At the ωB97M-V//ωB97X-D3(BJ) level, the gas-phase ion-pair formation e⁻ + NiPr → iPr⁻ + N⁺ + e⁻ (parent molecule: isopropylnitrene) (remark: not checked against measurements) shows a thermochemical threshold energy at 0 K of 17.96 eV.
According to PBE0-D3(BJ)//ωB97X-D3(BJ), the formation of the PdBr⁺/O⁻ ion pair in electron collisions with free PdOBr molecules (remark: not checked against measurements) has a thermochemical threshold energy at 0 K of 10.35 eV.
At the PBE0-D3(BJ)//ωB97X-D3(BJ) level, the formation of the CClBr⁺/F⁻ ion pair in electron collisions with free CFClBr molecules (remark: not checked against measurements) shows a thermochemical threshold energy at 0 K of 9.92 eV.
According to CCSD(T)//ωB97X-D3(BJ), the gas-phase dissociative ionization e⁻ + Al(SiMe3)Cl → Al(SiMe3)⁺ + Cl + 2 e⁻ (remark: not checked against measurements) has a thermochemical threshold energy at 0 K of 10.60 eV.
At the B2GP-PLYP-D3(BJ)//ωB97X-D3(BJ) level, dissociative ionization of gaseous AsI3 into AsI2 + I⁺ + 2 e⁻ by electron impact (remark: not checked against measurements) shows a thermochemical threshold energy at 0 K of 12.16 eV.
According to PBE0-D3(BJ)//ωB97X-D3(BJ), the gas-phase ion-pair formation e⁻ + AlCl3(py) → AlCl2(py)⁺ + Cl⁻ + e⁻ (py: pyridine) (remark: not checked against measurements) has a thermochemical threshold energy at 0 K of 7.27 eV.
According to ωB97M-V//ωB97X-D3(BJ), dissociative ionization of gaseous MoOI2 into MoOI + I⁺ + 2 e⁻ by electron impact (remark: not checked against measurements; includes a large, rough spin-orbit shift) has a thermochemical threshold energy at 0 K of 13.34 eV.
According to CCSD(T)//ωB97X-D3(BJ), the gas-phase dissociative electron attachment e⁻ + SbH2(SMe) → SbH2⁻ + SMe (remark: not checked against measurements) has a thermochemical threshold energy at 0 K of 1.00 eV.
At the PBE0-D3(BJ)//ωB97X-D3(BJ) level, the dissociative attachment process e + ScOCl → O + ScCl⁻ in the gas phase (remark: not checked against measurements) shows a thermochemical threshold energy at 0 K of 5.81 eV.
According to PBE0-D3(BJ)//ωB97X-D3(BJ), the gas-phase dissociative ionization e⁻ + HfCl2(OH)2 → HfCl(OH)2 + Cl⁺ + 2 e⁻ (remark: not checked against measurements) has a thermochemical threshold energy at 0 K of 18.23 eV.
According to CCSD(T)//ωB97X-D3(BJ), the O⁻ + Ga channel in DEA to gaseous GaO (remark: not checked against measurements) has a thermochemical threshold energy at 0 K of 2.75 eV.
According to r²SCAN-D4//ωB97X-D3(BJ), electron-induced heterolytic cleavage of gas-phase VO into the V cation and the O anion (remark: not checked against measurements) has a thermochemical threshold energy at 0 K of 12.01 eV.